[DD-r2SCAN] wurtzite gallium mononitride (#186), gallium-site tantalum, net spin 0 μB at charge +2 and 1 μB at charge +1: charge-state transition level (+2/+1) referenced to the VBM = 3.16 eV, charge-state transition level (+2/+1) under the CBM = 0.53 eV
[DD-RSH-CAM] cubic dysprosium sesquioxide, tantalum at an interstitial site (remark: a lower state may be missing; spin-orbit coupling matters here, and is left out; less sure for a partly filled d or f shell; an unsure finite-size correction; a charge may not be stable; the host's gap may be too wide; this method missed its lab check): charge-state transition level (+5/+4) referenced to the VBM = 3.66 eV, charge-state transition level (+5/+4) under the CBM = 3.07 eV
[DFT-HSE06] monoclinic gallium sesquioxide, gallium-site lithium, in its lowest form at each charge (remark: not checked against measurements): charge-state transition level (0/−1) referenced to the VBM = 1.35 eV, pressure dependence of the (0/-1) level above E_V, d(E_T − E_V)/dP = -7 meV/GPa, d[E_C − ε(0/-1)]/dP = 54 meV/GPa
[DD-r2SCAN] β-trisilicon tetranitride, silicon antisite on the nitrogen site, in its lowest form at each charge (remark: not checked against measurements): charge-state transition level (+2/+1) referenced to the VBM = 0.76 eV, pressure dependence of the (+2/+1) level above E_V, d(E_T − E_V)/dP = 5 meV/GPa, d[E_C − ε(+2/+1)]/dP = 9 meV/GPa
[r2SCAN+rVV10 + spin-orbit coupling] Ag adsorbed on a freestanding phosphorene monolayer (remark: such values missed their lab check): charge-state transition level (+1/0) referenced to the VBM = 0.49 eV, charge-state transition level (+1/0) under the CBM = 0.54 eV, ε(+1/0) − E_vac = -4.70 eV
[DFT-HSE06] N on O's site in amorphous InGaZnO4 of low density (5.53 g/cm³), at an O site originally bonded to In at 2.13 Å, In at 2.16 Å, In at 2.22 Å, In at 2.34 Å (remark: a learned potential made the glass; not checked against measurements, and a related check on crystals missed; one site in one model): charge-state transition level (+1/−1) referenced to the VBM = 1.44 eV
[DFT-HSE06] 4H-carborundum, rhodium at an interstitial site, net spin 1 μB at charge +2 and 2 μB at charge +1 (remark: the spin is unsure): charge-state transition level (+2/+1) referenced to the VBM = 1.12 eV, charge-state transition level (+2/+1) under the CBM = 2.02 eV
[r2SCAN with HSE06 band edges + a hydrogenic model with r2SCAN's band mass] cubic SrTiO3 (Pm-3m), interstitial Si (remark: a lower state may be missing; the host's gap is unsure): charge-state transition level (+4/+3) referenced to the VBM = 3.31 eV, charge-state transition level (+4/+3) under the CBM = 0.02 eV, charge-state transition level (+3/+2) referenced to the VBM = 3.32 eV, charge-state transition level (+3/+2) under the CBM = 0.01 eV, charge-state transition level (+2/+1) referenced to the VBM = 3.33 eV, charge-state transition level (+2/+1) under the CBM = 0.00 eV
[r2SCAN+rVV10 + spin-orbit coupling] an adatom of Al on free-standing monolayer 1T-HfSe2 (remark: such values missed their lab check): charge-state transition level (+2/+1) referenced to the VBM = -0.20 eV, charge-state transition level (+2/+1) under the CBM = 0.98 eV, ε(+2/+1) − E_vac = -5.91 eV
[r2SCAN+rVV10 + spin-orbit coupling] adatom of H on the Se face on free-standing monolayer WSSe (Janus 2H) (remark: the same atoms are lower as another defect; such values missed their lab check): charge-state transition level (+1/0) referenced to the VBM = 0.44 eV, charge-state transition level (+1/0) under the CBM = 1.14 eV, ε(+1/0) − E_vac = -4.99 eV, charge-state transition level (0/−1) referenced to the VBM = 1.33 eV, charge-state transition level (0/−1) under the CBM = 0.25 eV, ε(0/-1) − E_vac = -4.09 eV
[DFT-HSE06] O-site N in amorphous In-Ga mixed oxide ([In]:[Ga] = 2:1), at an O site originally bonded to Ga at 1.83 Å, In at 2.11 Å, In at 2.19 Å (remark: a learned potential made the glass; not checked against measurements, and a related check on crystals missed; one site in one model): charge-state transition level (+1/−1) referenced to the VBM = 1.89 eV
[DD-RSH-CAM] anatase titanium(IV) oxide (#141), phosphorus at an interstitial site (remark: a lower state may be missing; an unsure finite-size correction; this method missed its lab check): charge-state transition level (+5/+4) referenced to the VBM = 3.97 eV, charge-state transition level (+5/+4) under the CBM = 0.69 eV
[r2SCAN with HSE06 band edges] ceria (ceric oxide) (#225), cerium-site yttrium (remark: r2SCAN misplaces the host's 4f levels; less sure for a partly filled d or f shell; the host's gap may be too narrow; the carriers probably lie mostly on the host's atoms; this method missed its lab check): charge-state transition level (+2/+1) referenced to the VBM = 0.84 eV, charge-state transition level (+2/+1) under the CBM = 2.79 eV, charge-state transition level (+1/−1) referenced to the VBM = 0.89 eV, charge-state transition level (+1/−1) under the CBM = 2.74 eV
[G₀W₀@r2SCAN + r2SCAN+rVV10 relaxation energies] zinc-blende InP (F-43m), Rh on In's site (remark: less sure for a partly filled d or f shell; a charge may not be stable; not converged with the cell's size; not checked against measurements): charge-state transition level (+2/+1) referenced to the VBM = 0.21 eV
[DFT-r2SCAN] oxygen interstitial defect in a-Ga-Zn-O, Ga/Zn = 2/1, at a site where it rests at charge 0 as a peroxide ion, with O bonded to Ga at 1.90 Å, Zn at 2.15 Å, Zn at 2.31 Å, and O bonded to Zn at 2.01 Å, Zn at 2.04 Å (remark: a learned potential made the glass; not checked against measurements, and a related check on crystals missed; one site in one model): charge-state transition level (0/−2) referenced to the VBM = 0.47 eV
[DFT-HSE06] oxygen atom replacing selenium in a free-standing GaSe monolayer (remark: depends on the cell's size; the defect holds the carrier little better than the perfect sheet does; such values missed their lab check): charge-state transition level (−1/−2) referenced to the VBM = 3.54 eV, charge-state transition level (−1/−2) under the CBM = -0.70 eV, ε(-1/-2) − E_vac = -2.77 eV